[DFT-r2SCAN] In2TeSe4 (I4/m): band gap's slope at 300 K (by vibrations at a fixed lattice) = -0.97 meV/K, band gap's zero point shift (by vibrations at a fixed lattice) = -122 meV, band gap's shift at 300 K (by vibrations at a fixed lattice) = -350 meV
[DFT-r2SCAN] tetragonal Sc2WO6 (P42/mnm): band gap's slope at 300 K (by vibrations at a fixed lattice) = -0.30 meV/K, band gap's zero point shift (by vibrations at a fixed lattice) = -499 meV, band gap's shift at 300 K (by vibrations at a fixed lattice) = -536 meV
[DFT-r2SCAN] monoclinic InAl3N4 (Cm): band gap's slope at 300 K = -0.44 meV/K, band gap's zero point shift = -324 meV, band gap's shift at 300 K = -395 meV, band gap's change from 0 to 300 K = -71 meV, mean electronic permittivity = 4.80
[DFT-r2SCAN] cubic Ga7AlP8 (F-43m): band gap's slope at 300 K (by vibrations at a fixed lattice) = -0.31 meV/K, band gap's zero point shift (by vibrations at a fixed lattice) = -73 meV, band gap's shift at 300 K (by vibrations at a fixed lattice) = -133 meV
[DFT-r2SCAN] trigonal Ba2(BO3)I (P-3m1): band gap's slope at 300 K (by thermal expansion) = -0.05 meV/K, band gap's zero point shift (by thermal expansion) = -6 meV, band gap's shift at 300 K (by thermal expansion) = -18 meV
[DFT-r2SCAN] orthorhombic calcium stannate: band gap's slope at 300 K (by thermal expansion) = -0.29 meV/K, band gap's zero point shift (by thermal expansion) = -85 meV, band gap's shift at 300 K (by thermal expansion) = -136 meV
[DFT-r2SCAN] wurtz-stannite Cu2CdSiS4: band gap's slope at 300 K = -0.37 meV/K, band gap's zero point shift = -105 meV, band gap's shift at 300 K = -171 meV, band gap's change from 0 to 300 K = -66 meV, mean electronic permittivity = 6.70
[DFT-r2SCAN] orthorhombic perovskite strontium hafnate (Pnma): band gap's slope at 300 K (by thermal expansion) = -0.12 meV/K, band gap's zero point shift (by thermal expansion) = -16 meV, band gap's shift at 300 K (by thermal expansion) = -41 meV
[DFT-r2SCAN] orthorhombic zinc germanium nitride: band gap's slope at 300 K (by vibrations at a fixed lattice) = -0.29 meV/K, band gap's zero point shift (by vibrations at a fixed lattice) = -197 meV, band gap's shift at 300 K (by vibrations at a fixed lattice) = -242 meV
[DFT-r2SCAN] monoclinic yttrium carbodiimide (Y2(CN2)3) (C2/m): band gap's slope at 300 K (by vibrations at a fixed lattice) = -0.59 meV/K, band gap's zero point shift (by vibrations at a fixed lattice) = -402 meV, band gap's shift at 300 K (by vibrations at a fixed lattice) = -497 meV
[DFT-r2SCAN] trigonal BaSr2O3 (P-3m1): band gap's slope at 300 K = -0.39 meV/K, band gap's zero point shift = -357 meV, band gap's shift at 300 K = -399 meV, band gap's change from 0 to 300 K = -42 meV, mean electronic permittivity = 3.70
[DFT-r2SCAN] sellaite (magnesium fluoride): band gap's slope at 300 K (by vibrations at a fixed lattice) = -1.03 meV/K, band gap's zero point shift (by vibrations at a fixed lattice) = -810 meV, band gap's shift at 300 K (by vibrations at a fixed lattice) = -955 meV
[DFT-r2SCAN] BeGeAsP (I212121): band gap's slope at 300 K (by vibrations at a fixed lattice) = -0.27 meV/K, band gap's zero point shift (by vibrations at a fixed lattice) = -70 meV, band gap's shift at 300 K (by vibrations at a fixed lattice) = -119 meV
[DFT-r2SCAN] Ga4GeSb2Se (I-42m): band gap's slope at 300 K (by vibrations at a fixed lattice) = -0.19 meV/K, band gap's zero point shift (by vibrations at a fixed lattice) = -25 meV, band gap's shift at 300 K (by vibrations at a fixed lattice) = -67 meV
[DFT-r2SCAN] monoclinic iridium pernitride (IrN2) (P21/c): band gap's slope at 300 K = -0.22 meV/K, band gap's zero point shift = -97 meV, band gap's shift at 300 K = -134 meV, band gap's change from 0 to 300 K = -37 meV, mean electronic permittivity = 16.40
[DFT-r2SCAN] tetragonal Cd2TeSe (P-4m2): band gap's slope at 300 K (by vibrations at a fixed lattice) = -0.29 meV/K, band gap's zero point shift (by vibrations at a fixed lattice) = -39 meV, band gap's shift at 300 K (by vibrations at a fixed lattice) = -109 meV